{"formula": "neutral Li atom interacting with a neutral Ne atom in vacuum", "case": "collision: head-on, energy: CM frame, electronic state: lowest found", "xc": "scalar-relativistic CCSD(T)", "remark": "not checked against measurements", "distance of closest approach (at 1 eV) [Å]": 1.461, "distance of closest approach (at 3 eV) [Å]": 1.228, "distance of closest approach (at 10 eV) [Å]": 0.990, "distance of closest approach (at 30 eV) [Å]": 0.777, "distance of closest approach (at 100 eV) [Å]": 0.526, "distance of closest approach (at 300 eV) [Å]": 0.3117}
{"formula": "reaction Mo(N(CH3)2)3(NH3)* → Mo(N(CH3)2)3* + NH3* on Mo/N-terminated β-Mo2N(001)", "xc": "rev-vdW-DF2", "Mo-N distance in the transition state (breaking bond) [Å]": 2.80, "magnitude of the transition state's imaginary frequency (rigid slab) [cm-1]": 187, "net Bader charge on the adsorbate in the transition state [e]": -0.18, "zero-point correction to the forward barrier [eV]": -0.01}
{"formula": "the gas-phase reaction Ru(C2H5)Cp(CO)2 + cyclo[OSiH2OSiH2OSiH2] → Ru(OSiH2OSiH2OSiH2CH2CH3)Cp(CO)2", "case": "second reactant: a molecular model of a siloxane ring of three Si; surface modeled: silica", "xc": "PW6B95-D3(BJ)//ωB97X-D3(BJ)", "remark": "not checked against measurements; part of the path wasn't followed, so the barrier may be higher", "activation enthalpy at 298 K (from separated reactants, singlet path) [kJ/mol]": 230.8}
{"formula": "H interstitial in 1:1:2 (In:Ga:Zn) amorphous In-Ga-Zn oxide", "case": "site-averaged", "xc": "HSE", "remark": "a learned potential made the glass; not checked against measurements; only 11 of 32 sites gave a value; in r2SCAN it would probably ionise first at some sites; a larger cell would probably lower r2SCAN's barrier at most sites", "lowest single-hop barrier (charge -1, from H on metal to a hydroxyl) [eV]": 1.27}
{"formula": "ScAl₇N₈", "sg": "Cm", "case": "point defect Si_Al, ordered-alloy cell, site 4b, N coordination number 4, mean interatomic distance to these N atoms 1.89 Å", "xc": "HSE", "remark": "a lower state may be missing; a further charge may be stable; this method missed its lab check", "highest stable charge [e]": 1, "lowest stable charge [e]": -1}
{"formula": "silanol-terminated SiO₂(101) in the α-cristobalite structure, αOH = 4.9 OH/nm² (single silanols only)", "case": "reaction O-H* + MoCl5 → O-MoCl4* + HCl (first ligand exchange), cell cross-section 1.63 nm² parallel to the surface", "xc": "rev-vdW-DF2//r²SCAN+rVV10", "remark": "not checked against measurements", "adsorption energy before reaction (negative if bound) [eV]": -0.77, "reaction energy (from the separated reactants to the separated products) [eV]": -0.44, "reaction energy (from the separated reactants to the adsorbed products, before desorption) [eV]": -0.84, "desorption energy of the gaseous product [eV]": 0.40}
{"formula": "Re", "sg": "P6₃/mmc", "case": "vacancy-mediated migration of silver, substitutional on the Re site, paired with V_Re", "xc": "PBEsol on r²SCAN geometries", "remark": "not checked against measurements", "migration barrier (within the (001) plane) [eV]": 1.86, "upper bound on the migration barrier (in all three dimensions) [eV]": 2.09, "top of the highest hop in which the guest moves (above the lowest guest-vacancy pair) [eV]": 1.57, "solute-vacancy binding energy (positive if they attract) [eV]": 0.25}
{"formula": "the reaction 1/2 [ScCl3]2(g) + 9 Al(CH3)2Cl(g) → Al3Sc(s) + 6 Al(CH3)Cl2(g) + 12 CH3(g)", "xc": "ωB97M-V with measured sublimation enthalpies and rev-vdW-DF2's formation energy of the solid", "remark": "this method missed its lab check", "reaction enthalpy at 298 K [eV]": 21.82}